{"formula": "Pt₂P₃N", "sg": "P2₁", "case": "-4.5% uniaxial strain along [010], other dimensions held", "xc": "MACE-MPA-0 (machine-learned potential)", "minimum optical phonon frequency ω_min at the Γ point (imaginary modes negative) [cm^-1]": 93.45}
{"formula": "Mg2InRu3Ir3Sn3", "sg": "Imm2", "xc": "r2SCAN+SOC", "heat of formation [eV/atom]": -0.25}
{"formula": "CaPdCu4", "sg": "F-43m", "case": "on the lattice of CaPdAg4", "xc": "DFT-HSE06", "minimum optical phonon frequency ω_min at the Γ point (imaginary modes negative) [cm^-1]": -54.08}
{"formula": "LiRuF6", "sg": "P312", "case": "+1% biaxial strain in the (11-20) plane", "xc": "vdW-DF-C09", "net magnetic moment μ [μB per atom]": 0.38}
{"formula": "Cd₄BeTe₅", "sg": "R3m", "case": "+1% uniaxial strain along [0001]", "xc": "DFT-PBEsol", "remark": "doubtful", "⟨ε∞⟩": 8.686, "orientationally averaged refractive index in the long-wavelength limit": 2.947}
{"formula": "CaLaNiCu", "sg": "Amm2", "xc": "DFT-r2SCAN", "calculated density [g/cc]": 5.385, "mean distance to the closest neighbouring atom [angstrom]": 2.759, "unit-cell edge length a [angstrom]": 4.134, "length of lattice vector b [angstrom]": 4.013, "lattice parameter c [angstrom]": 11.20, "average distance from the Ni site to its 9 nearest neighbors [angstrom]": 2.932}
{"formula": "CsBe4P2As", "sg": "P4/mmm", "xc": "DFT-PBEsol", "remark": "doubtful", "static relative permittivity": 14.4}
{"formula": "BeO", "sg": "P4₂/mnm", "case": "+1.5% uniaxial strain along [100]", "experiment": "unstrained BeO (P63mc): electronic permittivity = 3 (optical dielectric constant); unstrained BeO (phase not stated): refractive index = 1.73 (at 589 nm, mean index)", "xc": "r2SCAN+D3(BJ)", "minimum optical phonon frequency ω_min at the Γ point (imaginary modes negative) [cm^-1]": 189.5, "⟨ε∞⟩": 2.889, "orientationally averaged refractive index in the long-wavelength limit": 1.700}